Calculated properties

compound; system; method; substitutional energy [eV]
chalcopyrite zinc tin phosphide; tungsten atom occupying a tin lattice site, 1 out of 8; r2SCAN+rVV10; 1.82